DFT results

Ge(111) surface with each outermost Ge atom capped by one H atom, surface Ge atom (bonded to 3 Ge, and to Mo of the adsorbate; level with the adsorbate-free surface's top heavy atom) beside the adsorbed product of the step Ge-H* + MoO2Cl2 → Ge-MoO2Cl* + HCl, coverage 0.80 × 10¹⁴ cm⁻² by r2SCAN+rVV10 (remark: the product may have lower forms) => length of the Ge–Ge bond 2.45 angstrom, length of the Ge-Mo bond to the adsorbed species 2.57 angstrom